When Cl_O-Va_O in sapphire (Al2O3) (most stable configuration of each charge state) is calculated with HSE06 (remark: the pair may not be bound; the supercell may bias an open shell's anisotropy; not checked against measurements), the change in formation energy at a hydrostatic volume change of -1.5% (charge +2, Fermi level at the valence band top) is 323 meV, the change in formation energy at a hydrostatic volume change of +1.5% (charge +2, Fermi level at the valence band top) is -322 meV, the change in formation energy at -2% biaxial strain in the (001) plane (charge +2, Fermi level at the valence band top) is 800 meV, the change in formation energy at +2% biaxial strain in the (001) plane (charge +2, Fermi level at the valence band top) is -410 meV, the change in formation energy at -1% strain under uniaxial stress along [100] in the most favourable orientation (charge +2, Fermi level at the valence band top) is 108 meV and the change in formation energy at +1% strain under uniaxial stress along [100] in the most favourable orientation (charge +2, Fermi level at the valence band top) is -125 meV.